{"compound": "SrNb2O4", "space_group": "Pmm2, No. 25", "method": "DFT-HSE06", "calculated energy gap [eV]": 1.8}
{"compound": "CaY15NiIn15O48", "space_group": "P1, No. 1", "method": "DFT-HSE06", "calculated energy gap [eV]": 2.8}
{"compound": "Ca14Ac7P6NI28", "space_group": "P1, No. 1", "method": "DFT-HSE06", "calculated energy gap [eV]": 2.4}
{"compound": "BaAl2O4 (barium aluminate)", "space_group": "P-31m, No. 162", "lab value": "BaAl2O4 (P63): band gap = 5.8 eV (approximate)", "method": "DFT-HSE06", "calculated energy gap [eV]": 6.1}
{"compound": "SiAsSe", "space_group": "P2/m, No. 10", "method": "r2SCAN+rVV10", "calculated energy gap [eV]": 0.9}
{"compound": "Pb2Si15O32", "space_group": "P1, No. 1", "method": "DFT-r2SCAN", "calculated energy gap [eV]": 4.5}
{"compound": "Hf23Ti8MoO64", "space_group": "Cm, No. 8", "method": "DFT-HSE06", "calculated energy gap [eV]": 2.9}
{"compound": "BiScO4", "space_group": "P4/m, No. 83", "method": "DFT-HSE06", "calculated energy gap [eV]": 2.4}
{"compound": "Cs6Ag3BiTa2Te12", "space_group": "C2/c, No. 15", "method": "DFT-HSE06", "calculated energy gap [eV]": 0.8}
{"compound": "Ba2Pa2Hf2N7", "space_group": "P-4m2, No. 115", "method": "r2SCAN+rVV10", "calculated energy gap [eV]": 0.4}
{"compound": "RbKSn2", "space_group": "I41/acd, No. 142", "method": "r2SCAN+rVV10", "calculated energy gap [eV]": 1.1}
{"compound": "PbCu16Cd8Si7Te8S24", "space_group": "Cm, No. 8", "method": "r2SCANh", "calculated energy gap [eV]": 1.1}
{"compound": "TaSbO5", "space_group": "Cc, No. 9", "method": "DFT-HSE06", "calculated energy gap [eV]": 4.1}
{"compound": "cristobalite-type BAsO4", "space_group": "I-4", "method": "DD-r2SCANH with spin-orbit coupling", "calculated energy gap [eV]": 9.1}
{"compound": "SrPbS4", "space_group": "P4/nbm, No. 125", "method": "DFT-HSE06", "calculated energy gap [eV]": 1.9}
{"compound": "CuMg2InSe4", "space_group": "Cm, No. 8", "method": "DFT-HSE06", "calculated energy gap [eV]": 1.0}
{"compound": "W7TcSi2", "space_group": "P4/mmm, No. 123", "method": "DFT-r2SCAN", "calculated energy gap [eV]": 0.0}
{"compound": "La4FeCo3Si4", "space_group": "P-42m", "method": "DFT-HSE06", "calculated energy gap [eV]": 0.0}
{"compound": "Yb3Ga2As2S2", "space_group": "R-3m", "method": "DFT-HSE06", "calculated energy gap [eV]": 0.6}
{"compound": "In15AlN16", "space_group": "I-43m", "method": "DFT-HSE06", "calculated energy gap [eV]": 0.7}
{"compound": "K3NbTeS3", "space_group": "Pm, No. 6", "method": "DD-RSH-CAM with spin-orbit coupling", "calculated energy gap [eV]": 3.3}
{"compound": "PaPtAl", "space_group": "F-43m", "method": "DFT-r2SCAN", "remark": "without spin-orbit coupling", "calculated energy gap [eV]": 0.1}
{"compound": "GaAsO3", "space_group": "C2/c, No. 15", "method": "DFT-HSE06", "calculated energy gap [eV]": 5.1}
{"compound": "K4Na2LiAl3Ge2O12", "space_group": "P1, No. 1", "method": "DFT-r2SCAN", "calculated energy gap [eV]": 3.7}
{"compound": "MgHfSe3", "space_group": "R-3", "method": "r2SCAN+rVV10", "calculated energy gap [eV]": 1.6}
{"compound": "Ba2HfS4", "space_group": "I4/mmm", "method": "DFT-HSE06", "calculated energy gap [eV]": 1.6}
{"compound": "BaNb2O4", "space_group": "P212121, No. 19", "method": "DFT-r2SCAN", "calculated energy gap [eV]": 1.0}
{"compound": "BaH2S4", "space_group": "P21, No. 4", "method": "an optimally tuned hybrid with spin-orbit coupling", "calculated energy gap [eV]": 3.5}
{"compound": "Mg4ZnS5", "space_group": "I4/m, No. 87", "method": "DFT-HSE06", "calculated energy gap [eV]": 2.9}
{"compound": "Bi2Mg16Cd7Te23", "space_group": "P1", "method": "HSEsol", "calculated energy gap [eV]": 1.5}
{"compound": "NaBa2SrCaB3N6", "space_group": "C2/m", "method": "DFT-HSE06", "calculated energy gap [eV]": 3.4}
{"compound": "NiIrP6", "space_group": "Pmmn", "method": "DFT-r2SCAN", "calculated energy gap [eV]": 0.0}